Computed values

## low-density amorphous structure of InGaZnO₄ at 5.53 grams per cubic centimetre, Ga atom (bonded to 5 O at 1.89 to 2.14 Å), pristine structure from quench run 3
r2SCAN with semicore states results
remark: such values missed their lab check; a learned potential made the glass
⁷¹Ga quadrupole coupling C_Q (eQV_zz/h): 12.6 MHz

## a-Ga₂O₃, Ga atom (bonded to 5 O; 3.94 Å from the defect) at an O vacancy (charge 0; the missing O was bonded to 3 Ga; nearest metals Ga at 1.3 Å, Ga at 1.7 Å, Ga at 2.4 Å, Ga at 3.3 Å and Ga at 3.7 Å)
r2SCAN results
remark: such values missed their lab check; a learned potential made the glass
⁷¹Ga quadrupole coupling C_Q (eQV_zz/h): -7.7 MHz
EFG asymmetry parameter η: 0.59